Computed values

Within r²SCAN, Ga2GeO5 (P-1) is found to have a volume of 11 Å³ per atom.